Simulation summary

* Ti at the Σ9 symmetric tilt boundary with GB plane (221) and tilt axis [1-10] in bcc Mo, substituting for Mo 2.3 Å from the boundary plane, one solute atom per 0.89 nm²: DFT-r2SCAN (remark: this method missed its lab check) impurity segregation energy with respect to the substitutional position in bulk Mo (negative = attractive) 0.02 eV
* interfacial Mn at coincident Mo(001)/TiN(001), substituting for Mo 1.8 Å from the interface plane, one solute atom per 0.79 nm², matched at 8:9 surface cells, rotated by 45°, TiN strained by -0.7% and -0.7%: DFT-r2SCAN (remark: not checked against measurements; an idealized interface, with no sites tried inside the TiN) impurity segregation energy with respect to the substitutional position in bulk Mo (negative = attractive) -1.18 eV
* S at the coincidence interface of Mo(110) with Si-terminated 3C-SiC(111), substituting on the most open Mo site, one solute atom per 0.84 nm², matched at 6:5 surface cells, rotated by 19.5°, SiC strained by 2.3% and 0.2%: DFT-r2SCAN (remark: not checked against measurements; an idealized interface, with no sites tried inside the SiC) impurity segregation energy with respect to the substitutional position in bulk Mo (negative = attractive) -1.50 eV
* Sn at the Mo(110)/β-Si3N4(0001) coincidence interface, substituting for Mo 3.1 Å from the interface plane, one solute atom per 1.05 nm², matched at 15:2 surface cells, rotated by 19.5°, Si3N4 strained by 3.6% and 1.5%: DFT-r2SCAN (remark: not checked against measurements; an idealized interface, with no sites tried inside the Si3N4) impurity segregation energy with respect to the substitutional position in bulk Mo (negative = attractive) 0.08 eV
* copper at the coincidence-lattice interface between Mo(110) and bcc Ta(110), one solute atom per 0.63 nm², matched at 9:8 surface cells, rotated by 19.5°, Ta strained by 1.1% and 1.1%: DFT-r2SCAN (remark: not checked against measurements; an idealized interface, with no sites tried inside the Ta; an atom of the conductor has entered the other material) segregation energy at the preferred site with respect to the substitutional position in bulk Mo (negative = exothermic) -0.80 eV
* Zr at the Mo(110)/α-quartz SiO2(0001) coincidence interface with O-terminated SiO2, one solute atom per 1.19 nm², matched at 17:6 surface cells, rotated by 4.7°, SiO2 strained by -0.9% and -4.3%: DFT-r2SCAN (remark: not checked against measurements; an idealized interface, with no sites tried inside the SiO2; the partner has distorted) segregation energy at the preferred site with respect to the substitutional position in bulk Mo (negative = exothermic) -1.99 eV
* Sn at the Mo(110)/α-Al2O3(0001) coincidence interface with Al-terminated α-Al2O3, one solute atom per 0.77 nm², matched at 11:4 surface cells, rotated by 7.1°, Al2O3 strained by 2.4% and -3.9%: RPBE (remark: not checked against measurements; an idealized interface, with no sites tried inside the Al2O3; the cell's two interfaces act on each other across the thin layer) segregation energy at the preferred site with respect to the substitutional position in bulk Mo (negative = exothermic) -1.13 eV